First-principles data

1. solid Ag(C9H27Si4)(C11H20N2) (C9H27Si4 has SMILES C[Si](C)(C)[Si-]([Si](C)(C)C)[Si](C)(C)C, C11H20N2 has SMILES CC(C)(C)n1[c-][n+](C(C)(C)C)cc1), molecular crystal, space group P21/c, 4 formula units per primitive cell: rev-vdW-DF2 d_avg(Ag–C) 2.139 Å, d_avg(Ag–Si) 2.393 Å, closest intermolecular H···H contact 2.15 Å, minimum intermolecular C–H distance 2.85 Å, minimum intermolecular Si–H distance 3.33 Å, minimum intermolecular Ag–C distance 3.77 Å